| Compound | System | Theory | Remark | log10 of the Eyring rate constant per bond (s⁻¹) at 80 °C and 1 M etchant |
|---|---|---|---|---|
| aqueous reaction of H₂O₂ with Ge(GeH₃)₂F-GeH₃ (a model cluster for germanium) that oxidizes the Ge–Ge bond | stepwise oxidative pathway, 1 M etchant, 3 added explicit waters | r²SCAN-D4/SMD//B3LYP-D4 | this method missed its lab check; the change with temperature is unreliable; ωB97M-V's barriers for Ge and SiGe are far above those from measured etch rates | -1.7 |
| Si-O bond scission in Si(OH)₃-OSn(OH)₃ (Sn silicate cluster model) by aqueous F⁻ | 1 M etchant, 3 more waters treated explicitly, associative channel | LC-ωPBE-D3(BJ)/SMD//B3LYP-D4 | this method missed its lab check; the change with temperature is unreliable; the metal has fewer neighbors than in many solids, so may react far more easily than its film; the metal may hold too few waters; forms with a further bridge, which can be much lower, were left out | 3.7 |